Q: What does PBEsol ΔSCF on r²SCAN+rVV10 geometries give for a surface W atom (bonded to H and 10 W, and to C of the adsorbate; level with the adsorbate-free surface's top heavy atom; one of 4 alike) beside the adsorbed product of the step ZnEt* → Zn* + Et* (earlier: ZnEt2 dissociates at its bond to Et) on clean (110) surface of tungsten (coverage = 0.88/nm2) (remark: its lab check passed, but had no case like this; the product may have lower forms)?
A: The E_B(W 4f7/2) (E_F = 0, calibrated to one experimental line) is 31.23 eV and the W 4f7/2 chemical shift referenced to the substrate's own W 4f7/2 line is -0.16 eV.